1. 3C-silicon carbide (F-43m, No. 216), Mo_Si defect, 3C polytype, charge 0, spin 1, about Td symmetry, nucleus: Mo with 4 C at 2.03 Å, part of the defect and with the most spin: r²SCAN on HSE06 geometries net spin on the atom (in its Voronoi cell) 1.519 electrons
2. monoclinic zirconia, (Cl_O + Sc_Zr) complex, charge +1, spin 1/2, on the O site with 3 Zr at a mean 2.09 Å, about C1 symmetry, nucleus: Cl with 3 O at 2.40 to 2.73 Å, 1 Sc at 2.41 Å and 3 Zr at 2.54 to 3.09 Å, part of the defect, 2.4 Å from the atom with the most spin: PBEsol on HSE06 geometries (remark: this charge is never the stable one) net spin on the atom (in its Voronoi cell) 0.153 electrons
3. silicon, (Au_Si + Sb_Si) complex, charge -1, spin 1/2, about Cs symmetry, nucleus: Si with 3 Si at 2.32 to 2.33 Å and 1 Au at 2.35 Å, 2.35 Å from the atom with the most spin: hybrid DFT (HSE06) net spin on the atom (in its Voronoi cell) 0.012 electrons, net s spin on the atom (in its PAW sphere) -0.002 electrons, net p spin on the atom (in its PAW sphere) -0.003 electrons, net d spin on the atom (in its PAW sphere) 0.005 electrons
4. hexagonal lanthanum oxide, (Hf_La + V_O) complex, charge 0, spin 1/2, on the O site with 4 La at a mean 2.39 Å, about Cs symmetry, nucleus: Hf with 4 O at 2.04 to 2.19 Å, part of the defect, 3.49 Å from the atom with the most spin: PBEsol on HSE06 geometries (remark: this charge is never the stable one) net spin on the atom (in its Voronoi cell) 0.100 electrons
5. monoclinic hafnium oxide (P2_1/c, No. 14), (N_O + Nb_Hf) complex, charge +1, spin 1/2, on the O site with 3 Hf at a mean 2.08 Å, about C1 symmetry, nucleus: Hf with 6 O at 2.04 to 2.24 Å and 1 N at 2.17 Å, 2.17 Å from the atom with the most spin: hybrid DFT (HSE06) (remark: this charge is never the stable one) net spin on the atom (in its Voronoi cell) 0.002 electrons, net d spin on the atom (in its PAW sphere) -0.002 electrons
6. zircon-type hafnium silicate, (La_Hf + Ti_Hf) complex, charge +1, spin 1, about C1 symmetry, nucleus: Ti with 7 O at 1.91 to 2.10 Å, part of the defect, 3.03 Å from the atom with the most spin: hybrid DFT (HSE06) net spin on the atom (in its Voronoi cell) -0.005 electrons, net d spin on the atom (in its PAW sphere) -0.004 electrons
7. ordered Hf0.5Zr0.5O2 (Pc, No. 7), (La_Zr + Ta_Hf) complex, polar orthorhombic phase, Hf and Zr in alternate (001) planes, charge +1, spin 1/2, about C1 symmetry, nucleus: Hf with 7 O at 2.01 to 2.33 Å, 2.08 Å from the atom with the most spin: r²SCAN on HSE06 geometries (remark: a lower, rearranged state exists) net spin on the atom (in its Voronoi cell) -0.010 electrons
8. cubic yttrium oxide (Ia-3, No. 206), (Al_Y + V_O) complex, charge +1, spin 1/2, on the Y site with 6 O at a mean 2.28 Å, about C1 symmetry, nucleus: Y with 5 O at 2.21 to 2.37 Å, with the most spin: DD-PBE0 on HSE06 geometries net spin on the atom (in its Voronoi cell) 0.237 electrons